{"compound": "magnesium oxide", "system": "N_O-Ga_Mg, ground-state structure at each charge state q", "method": "hybrid DFT (HSE06)", "remark": "the pair may not be bound; not checked against measurements", "relaxation volume in charge state +2 with the Fermi level at the valence band maximum [Å3]": 5.5, "relaxation volume in charge state +2 with the Fermi level at the conduction band minimum [Å3]": 26.2}
{"compound": "monoclinic hafnium oxide", "system": "Ti_Hf-C_O, charge +1, spin 1/2, on the O site with 3 Hf at a mean 2.08 Å, about C1 symmetry, nucleus: Ti with 1 C at 1.96 Å and 6 O at 1.99 to 2.23 Å, part of the defect, 1.96 Å from the atom with the most spin", "method": "hybrid DFT (HSE06)", "remark": "transition-metal guests' couplings missed their lab check; this charge is never the stable one; the orbital term is left out, and may be large", "A_dip(⁴⁷Ti) (A∥ = A_iso + 2A_dip) [MHz]": 2.55}
{"compound": "amorphous SiO2 surface model (OH coverage = 4.1 nm⁻²)", "system": "band of the bend of OH bonded to Si (the highest in wavenumber of 3 such; one mode per cell) at the reacting site before the step O-H* + Hf(NEtMe)4 → O-Hf(NEtMe)3* + HNEtMe, in-plane cell area of 1.5 nm²", "method": "rev-vdW-DF2", "remark": "such values missed their lab check in r2SCAN+rVV10; one small patch, and a learned potential made the glass", "ν̃_harm [1/cm]": 1143}
{"compound": "clean Mo(110)", "system": "band of the skeletal bend at CH bonded to two C and two Mo (mixed with the bend of CH bonded to two C and two Mo; the higher in wavenumber of 2 such; one mode per cell) at the reacting site before the step C5H5* → C5H4* + H* (earlier: Cp is adsorbed alone), in-plane cell area of 1.1 nm²", "method": "r²SCAN+rVV10", "remark": "not checked against measurements", "surface-normal component of the infrared intensity per cell [km/mol]": 0.0}